Simulation summary

- monoclinic ordered AgBSe0.5S1.5 (space group #5): r²SCAN specific isochoric heat capacity cv at T = 298 K 0.398 J/(g K)
- tetragonal Gd2O5Pd2 (space group #84), evaluated at temperature T = 600 K: r²SCAN frequency at which the normalised accumulated lattice thermal conductivity for 100 nm crystallites reaches 50% 61 cm⁻¹, frequency at which the normalised accumulated lattice thermal conductivity for 100 nm crystallites reaches 90% 298 cm⁻¹
- Th3P4-type Sb4Th3: r2SCAN and r2SCAN+rVV10 maximum polar LO phonon wavenumber 159 cm⁻¹
- monoclinic Mn3O8Sr2 (space group #12): r2SCAN+U ΔHf -2.4 eV atom⁻¹
- orthorhombic barium yttrium oxide (space group #63): r²SCAN convex hull distance ΔE_hull 44 meV per atom, cohesion energy 6.63 eV atom⁻¹, D_calc 5.69 g/cm^3
- orthorhombic Cl4MgNa2 (space group #55): r²SCAN specific isochoric heat capacity cv at T = 298 K 0.776 J/(g K)
- orthorhombic PRuTa (space group #62): r²SCAN ΔHf -0.8 eV atom⁻¹
- rhombohedral Ca3Ni3O8Pd (space group #166): r2SCAN+U specific isochoric heat capacity cv at T = 298 K 0.559 J/(g K)
- hexagonal Ba3Mn2O9Ti (space group #194): r2SCAN+U (remark: without LO-TO splitting) ω_max(Γ) 745 cm⁻¹
- tetragonal Ag2CdSe4Sn (space group #121), electrons as charge carriers: HSE06 + spin-orbit coupling thermoelectric power at 900 K and a carrier density of 1e+18 cm⁻³ -322 uV/K, thermoelectric power at 900 K and a carrier density of 1e+19 cm⁻³ -173 uV/K, thermoelectric power at 900 K and a carrier density of 1e+20 cm⁻³ -67 uV/K
- tetragonal AgBiOS (space group #129), electrons as charge carriers: r2SCAN + spin-orbit coupling (remark: The undoped crystal's own electrons and holes change the coefficient by 10 μV/K or more up to 10¹⁸ per cm³ at 900 K, and the second set's often at heavier doping and lower temperature too. Those values hang on the gap, and on giving electrons and holes the same relaxation time. r2SCAN usually makes a gap too narrow. HSE06 gives these bands a gap of 1.12 eV) thermoelectric power at 900 K and a carrier density of 1e+18 cm⁻³ -258 uV/K, thermoelectric power at 900 K and a carrier density of 1e+19 cm⁻³ -298 uV/K, thermoelectric power at 900 K and a carrier density of 1e+20 cm⁻³ -146 uV/K
- B4 magnesium selenide: r²SCAN bandgap temperature coefficient dE_g/dT at 300 K -1.03 meV/K, band gap ZPR -191 meV, ΔEg at 300 K relative to the static-lattice gap -408 meV, change in band gap from 0 to 300 K -217 meV, average electronic permittivity εel 4.20; vs expt.: MgSe (rock-salt, Fm-3m): electronic permittivity 5.95
- L12 ScAl3 (space group Pm-3m), holes: r2SCAN + spin-orbit coupling (remark: The undoped crystal's own electrons and holes change the coefficient by 10 μV/K or more up to 10²¹ per cm³ at 300 K, up to 10²¹ at 600 K and up to 10²¹ at 900 K, and the second set's often at heavier doping and lower temperature too. Those values hang on the overlap, and on giving electrons and holes the same relaxation time. r2SCAN can close a real gap. HSE06 gives these bands no gap) thermoelectric power at 900 K and a carrier density of 1e+18 cm⁻³ 2 uV/K, thermoelectric power at 900 K and a carrier density of 1e+19 cm⁻³ 2 uV/K, thermoelectric power at 900 K and a carrier density of 1e+20 cm⁻³ 2 uV/K, thermoelectric power at 900 K and a carrier density of 1e+21 cm⁻³ 2 uV/K
- triclinic S3SiTl2 (space group #2): r2SCAN+rVV10 (remark: without LO-TO splitting) ω_max(Γ) 565 cm⁻¹
- Cu2Sb-type manganese aluminum germanide: GGA-PBEsol minority-spin transport electron-phonon coupling constant 1.91
- monoclinic K2MoO3S (space group #12): r²SCAN F_vib(50 K) 51 meV per atom, F_vib(100 K) 46 meV per atom, F_vib(200 K) 28 meV per atom, F_vib(298 K) 1 meV per atom, F_vib(600 K) -122 meV per atom, F_vib(1000 K) -341 meV per atom
- CsCl-type NdTl: r²SCAN EPC constant λ 0.28, percentage of the electron-phonon coupling constant λ from the three lowest branches 69 %, superconducting transition temperature neglecting 4f magnetic moments 0.00 K, superconducting critical temperature Tc in anisotropic theory with 4f magnetism ignored 0.00 K, Sommerfeld constant γ including the electron-phonon factor (1 + λ) 4.0 mJ/(K² mol of formula units), density of states at the Fermi level for both spins 0.67 per eV per atom
- trigonal IrO6SrTi (space group #149): r²SCAN (remark: without LO-TO splitting) ω_max(Γ) 715 cm⁻¹
- rhombohedral B2BaHfO6 (space group #167), hole transport: r2SCAN + spin-orbit coupling thermoelectric power at 300 K and a carrier density of 1e+18 cm⁻³ 666 uV/K, thermoelectric power at 300 K and a carrier density of 1e+19 cm⁻³ 468 uV/K, thermoelectric power at 300 K and a carrier density of 1e+20 cm⁻³ 272 uV/K, thermoelectric power at 300 K and a carrier density of 1e+21 cm⁻³ 97 uV/K
- SrPdSi3 (space group I4mm): r²SCAN superconducting energy gap 0.39 meV, relative spread of SC gap values 48 %, London penetration depth λL 47 nm, coherence length ξ 270 nm, Sommerfeld constant γ including the electron-phonon factor (1 + λ) 5.7 mJ/(K² mol of formula units), density of states at the Fermi level for both spins 0.31 per eV per atom
- tetragonal Bi2Ca2SeSr2 (space group #139): r2SCAN and r2SCAN+rVV10 maximum polar LO phonon wavenumber 358 cm⁻¹
- olivine dimagnesium silicate: r²SCAN slope of Eg(T) at 300 K from lattice expansion alone -0.24 meV/K, implicit (lattice dilation) part of the zero-point bandgap correction -86 meV, band gap shift at 300 K due to zero-point and thermal lattice expansion -125 meV
- orthorhombic CsHfNaO3 (space group #63), evaluated at temperature T = 300 K: r²SCAN phonon thermal conductivity in the a direction inside one 100 nm grain 2.6 W/(m K), grain-interior phonon thermal conductivity parallel to b at 100 nm grain size 1.6 W/(m K), c-axis κph within one 100 nm crystallite 5.0 W/(m K)
- monoclinic NiO6PtSr2 (space group #8): r2SCAN+U (remark: has imaginary modes; without LO-TO splitting) ω_max(Γ) 680 cm⁻¹